Q: What does r2SCAN+rVV10 give for Cs3Sc2US6 (C2/m)?
A: The plasma frequency is 0.52 eV, the rms Fermi velocity is 1.51 ×10⁵ m/s, the resistivity times mean free path is 367 ×10⁻¹⁶ Ω m², the lowest plasma frequency is 0.40 eV, the highest plasma frequency is 0.58 eV and the resistivity times mean free path along best axis is 277 ×10⁻¹⁶ Ω m².

Q: What does DFT-r2SCAN give for Y10IrAl3 (P63/mmc)?
A: The plasma frequency is 1.67 eV, the rms Fermi velocity is 1.77 ×10⁵ m/s, the resistivity times mean free path is 34.7 ×10⁻¹⁶ Ω m², the lowest plasma frequency is 1.21 eV, the highest plasma frequency is 1.86 eV and the resistivity times mean free path along best axis is 28.0 ×10⁻¹⁶ Ω m².

Task: estimate the DFT-r2SCAN result for FePt2Au (R-3m, no. 166).
Answer: plasma frequency 6.17 eV, rms Fermi velocity 6.21 ×10⁵ m/s, resistivity times mean free path 8.71 ×10⁻¹⁶ Ω m², lowest plasma frequency 3.25 eV, highest plasma frequency 7.20 eV and resistivity times mean free path along best axis 6.68 ×10⁻¹⁶ Ω m²

Task: estimate the DFT-r2SCAN result for NaZn13-type LaCu13.
Answer: plasma frequency 4.84 eV, rms Fermi velocity 6.01 ×10⁵ m/s and resistivity times mean free path 13.4 ×10⁻¹⁶ Ω m²